DFT results

Compound	Space group	System	Functional	Workfunction [eV]
(10-10) Hf2Zr7 surface	#189	7.5-Å-thick slab	PBEsol	4.23